Task: estimate the PBEsol on r²SCAN geometries result for molybdenum diffusion via vacancies in ScAl (space group Pm$\bar{3}$m, #221) (starting from Mo on Sc's site and a vacancy of Sc, whose lowest pair has Mo moved to Al's site).
Answer: magnetic moment of Mo at the transition state 0 μ_B